the gas-phase dissociative electron attachment e⁻ + Ga(OAc)3 → Ga(OAc)2 + OAc⁻; ωB97M-V//ωB97X-D3(BJ) (remark: not checked against measurements); 0 K thermochemical limit for the reaction: 1.43 eV
gaseous ZrClBr2, name: dibromochlorozirconium; ωB97M-V//ωB97X-D3(BJ) (remark: not checked against measurements; a ground state's spin is unsure); AEA: 1.50 eV; first VDE of the corresponding monoanion: 1.76 eV